Within AM05, CaMgAuSi2 in I-4m2 (remark: without LO-TO splitting) is found to have a highest-frequency Γ mode without LO–TO splitting of 472 cm⁻¹. PtAuAg2 in R-3m, No. 166 (under uniaxial strain of -1.2% in the [0001] direction) was studied in BEEF-vdW, where its electronic DOS in a window of about ±0.2 eV centered on the Fermi energy equals 0.344 states/eV per atom and its average band velocity magnitude at EF equals 9.536 10⁵ m/s. LuCu3P2 in P-3m1, No. 164 was studied in DFT (PBEsol) (remark: without LO-TO splitting), where its highest-frequency Γ mode without LO–TO splitting equals 318 cm⁻¹. Within DFT (r2SCAN), D022 NbNi3 (under uniaxial strain of +2% in the [001] direction) is found to have an electronic DOS in a window of about ±0.2 eV centered on the Fermi energy of 0.398 states/eV per atom, an average band velocity magnitude at EF of 4.194 10⁵ m/s, an energy relative to the unstrained structure of 3.091 meV atom⁻¹ and an axial stress under uniaxial loading (tensile positive) of 4.312 GPa. Within PET-OMAD-S (machine-learned potential), La4Al3In in C2/m, No. 12 is found to have a lowest zone-center optical phonon frequency (negative if imaginary) of 74.08 cm⁻¹. Ni5Te8 in C2/m, No. 12 was studied in PBEsol+DMFT, where its maximum PM-phase persistent d-shell moment equals 0.087 Bohr magnetons, its largest instantaneous d-shell magnetic moment equals 1.000 Bohr magnetons and its effective mass enhancement equals 1.197. Within WC, CoNbO3 in R-3, No. 148 (remark: not the ground state) is found to have a total magnetic moment per atom of 0.40 μB per atom. Sc2Ta2BC2 in P1, No. 1 was studied in OFR2 (remark: doubtful: it includes the strain energy of another functional's geometry), where its heat of formation equals -0.58 eV/atom. Within HSE06@PBE, GeC (germanium carbide) in P3m1, No. 156 (at 5 GPa) is found to have a computed band-gap energy of 2.69 eV. HgSnAs2 in Cm was studied in SCAN+rVV10 (remark: doubtful: it includes the strain energy of another functional's geometry), where its ΔE relative to the I-42d configuration equals 36.69 meV atom⁻¹. GeH4 (germane) in I-43m, No. 217 was studied in DFT (LDA), where its computed minimum direct energy gap equals 5.780 eV. Within PET-OMat-S (machine-learned potential), Ni3B2 in Immm, No. 71 is found to have a lowest zone-center optical phonon frequency (negative if imaginary) of 183.4 cm⁻¹.